First-principles data

crystal & case & method & remark & result \\
\hline
hydrogen interstitial defect in a-Ga-Zn-O, Ga/Zn = 1/1 & E_F = E_CBM, μ = ½E(H₂) & HSE06 (relaxed in HSE06) & a learned potential made the glass; not checked against measurements & root-mean-square deviation of the formation energy from its site average, charge +1 0.21 eV; standard deviation of the formation energy over sites in charge state -1 (only hydride configurations counted for charge -1) 0.34 eV \\
oxygen vacancy in amorphous indium–gallium–zinc oxide (In:Ga:Zn atomic ratio 4:1:1) & E_F = E_CBM, μ = ½E(O₂) & r2SCAN meta-GGA & a learned potential made the glass; not checked against measurements & root-mean-square deviation of the formation energy from its site average, charge +2 0.56 eV \\
H at an interstitial site in amorphous In-Ga-Zn oxide (In:Ga:Zn = 2:2:1 at. ratio) & E_F = E_CBM, μ = ½E(H₂) & HSE06 (relaxed in HSE06) & a learned potential made the glass; not checked against measurements; some of its traps are shallow in r2SCAN, and may ionise in a larger cell & root-mean-square deviation of the formation energy from its site average, charge -1 0.47 eV \\
O vacancy with one H inside, in amorphous InZnO (cation ratio In:Zn = 1:5) & E_F at the CBM, chemical potentials referenced to ½O₂ and ½H₂ & HISS & a learned potential made the glass; not checked against measurements; some of its traps are shallow in r2SCAN, and may ionise in a larger cell & root-mean-square deviation of the formation energy from its site average, charge -1 0.66 eV \\
substitutional F on the O site in amorphous In-Ga-O (In:Ga = 3:1) & E_F at the CBM, chemical potentials referenced to ½F₂ and ½O₂ & HSE06 (relaxed in HSE06) & a learned potential made the glass; not checked against measurements; some sites trap no further electrons; some of its traps are shallow in r2SCAN, and may ionise in a larger cell & root-mean-square deviation of the formation energy from its site average, charge -1 0.72 eV \\
H_O (one H on an O site) in amorphous In-Ga-Zn oxide with In:Ga:Zn = 2:1:2 & E_F at the CBM, chemical potentials referenced to ½O₂ and ½H₂ & HSE06 hybrid DFT & a learned potential made the glass; not checked against measurements & root-mean-square deviation of the formation energy from its site average, charge +1 0.34 eV \\
interstitial O in amorphous InGaZnO4 of low density (5.53 g/cm³) & Fermi level at the conduction band minimum, against ½O2 & HISS & a learned potential made the glass; not checked against measurements, and a related check on crystals missed & root-mean-square deviation of the formation energy from its site average, charge 0 0.28 eV; root-mean-square deviation of the formation energy from its site average, charge -2 0.49 eV \\
substitutional F at the O site in a-InGaZnO with In:Ga:Zn = 1:4:1 & E_F at the CBM, chemical potentials referenced to ½F₂ and ½O₂ & HSE06 (relaxed in HSE06) & a learned potential made the glass; not checked against measurements & root-mean-square deviation of the formation energy from its site average, charge +1 0.43 eV \\
oxygen interstitial defect in a-In-Zn-O, In/Zn = 1/1 & E_F = E_CBM, μ = ½E(O₂) & HSE06 hybrid DFT & a learned potential made the glass; not checked against measurements, and a related check on crystals missed & root-mean-square deviation of the formation energy from its site average, charge 0 0.19 eV; root-mean-square deviation of the formation energy from its site average, charge -2 0.25 eV \\
substitutional Cl at the O site in a-InGaZnO with In:Ga:Zn = 5:1:3 & E_F at the CBM, chemical potentials referenced to ½Cl₂ and ½O₂ & HSE06 hybrid DFT & a learned potential made the glass; not checked against measurements; some sites trap no further electrons & root-mean-square deviation of the formation energy from its site average, charge +1 0.81 eV \\
substitutional F at the O site in a-InGaZnO with In:Ga:Zn = 2:1:3 & E_F at the CBM, chemical potentials referenced to ½F₂ and ½O₂ & HISS & a learned potential made the glass; not checked against measurements & root-mean-square deviation of the formation energy from its site average, charge +1 0.53 eV \\
substitutional Cl on the O site in amorphous In-Ga-O (In:Ga = 1:1) & E_F at the CBM, chemical potentials referenced to ½Cl₂ and ½O₂ & HSE06 (relaxed in HSE06) & a learned potential made the glass; not checked against measurements; some of its traps are shallow in r2SCAN, and may ionise in a larger cell & root-mean-square deviation of the formation energy from its site average, charge -1 0.53 eV \\
substitutional Cl at the O site in a-InGaZnO with In:Ga:Zn = 1:3:2 & E_F at the CBM, chemical potentials referenced to ½Cl₂ and ½O₂ & r2SCAN meta-GGA & a learned potential made the glass; not checked against measurements; some of its traps are shallow in r2SCAN, and may ionise in a larger cell & root-mean-square deviation of the formation energy from its site average, charge -1 0.52 eV \\
chlorine interstitial defect in a-In-Ga-O, In/Ga = 1/5 & E_F = E_CBM, μ = ½E(Cl₂) & HSE06 hybrid DFT & a learned potential made the glass; not checked against measurements & root-mean-square deviation of the formation energy from its site average, charge -1 0.39 eV \\
O vacancy with one H inside, in amorphous InGaO (cation ratio In:Ga = 2:1) & E_F at the CBM, chemical potentials referenced to ½O₂ and ½H₂ & r2SCAN meta-GGA & a learned potential made the glass; not checked against measurements; some of its traps are shallow in r2SCAN, and may ionise in a larger cell & root-mean-square deviation of the formation energy from its site average, charge -1 0.47 eV \\
O vacancy with one H inside, in amorphous InZnO (cation ratio In:Zn = 5:1) & E_F at the CBM, chemical potentials referenced to ½O₂ and ½H₂ & HSE06 hybrid DFT & a learned potential made the glass; not checked against measurements; some of its traps are shallow in r2SCAN, and may ionise in a larger cell & root-mean-square deviation of the formation energy from its site average, charge -1 0.65 eV \\